DFT results

r²SCAN+rVV10 run on bilayer MoCl3 (remark: this method failed a lab check: normal stiffness) finished: interfacial normal stiffness = 49.6 GPa/nm
r²SCAN+rVV10 run on bilayer FeNiTe4 finished: interfacial normal stiffness = 99.1 GPa/nm, in-plane interlayer spring constant per unit area (k_∥) = 22.6 GPa/nm, interlayer gap d_gap (nucleus to nucleus) = 2.824 angstrom
r²SCAN+rVV10 run on bilayer MgAsSe3 finished: interfacial normal stiffness = 44.6 GPa/nm, in-plane interlayer spring constant per unit area (k_∥) = 14.1 GPa/nm, interlayer gap d_gap (nucleus to nucleus) = 3.300 angstrom
r²SCAN+rVV10 run on bilayer ZnSeO3(H2O) (remark: this method failed a lab check: normal stiffness) finished: interfacial normal stiffness = 57.5 GPa/nm